Task: estimate the DFT-r2SCAN result for Y3Fe4Ge4 [C2/m].
Answer: electron occupation of the 4p subshell per germanium atom 3.3 and mean energy of the filled germanium 4p states measured from the Fermi level -3.03 eV

Task: estimate the r²SCAN+U result for Mo17O47 [P1].
Answer: electron occupation of the 4d subshell per molybdenum atom 3.4, mean energy of the filled molybdenum 4d states measured from the Fermi level -5.95 eV, electron occupation of the 2p subshell per oxygen atom 4.7 and mean energy of the filled oxygen 2p states measured from the Fermi level -4.69 eV

Q: What does DFT-r2SCAN give for La2PdO2 [I4/mmm]?
A: The electron occupation of the 5d subshell per lanthanum atom is 1.3, the centroid of the occupied La 5d PDOS (E_VBM = 0) is -3.81 eV, the electron occupation of the 4f subshell per lanthanum atom is 0.2, the centroid of the occupied La 4f PDOS (E_VBM = 0) is -3.28 eV, the electron occupation of the 4d subshell per palladium atom is 9.5 and the centroid of the occupied Pd 4d PDOS (E_VBM = 0) is -1.83 eV.

Task: estimate the DFT-r2SCAN result for Cu6AlSn [P-6m2].
Answer: electron occupation of the 5p subshell per tin atom 3.3 and mean energy of the filled tin 5p states measured from the Fermi level -4.29 eV